Calculated properties

Mn3Cr4 (I4/mmm) by r2SCAN → DOS at E_F 0.40 per eV per atom
CaYAu2 (P4/mmm) by r2SCAN → DOS at E_F 0.65 per eV per atom
Cu3MgCa2 (R-3m) by r2SCAN → DOS at E_F 0.49 per eV per atom
Al4Pd6Sr (P-6m2) by r2SCAN → DOS at E_F 0.37 per eV per atom
Yb4Rh7Sb6 (Im-3m) by r2SCAN → DOS at E_F 1.44 per eV per atom
LaCaP (I4/mmm) by r2SCAN+rVV10 → DOS at E_F 0.71 per eV per atom
Zn6P5 (R-3c) by r2SCAN → DOS at E_F 0.40 per eV per atom
TiRuAl (Cmcm) by r2SCAN → DOS at E_F 0.58 per eV per atom
Rh8Pt2Al (C2/m) by r2SCAN → DOS at E_F 1.14 per eV per atom
Ta4SiP (P4/mcc) by r2SCAN → DOS at E_F 0.59 per eV per atom
NiPtCuAl (F-43m) by r2SCAN → DOS at E_F 0.48 per eV per atom
Fe2Zr3Hf2 (C2/m) by r2SCAN → DOS at E_F 1.01 per eV per atom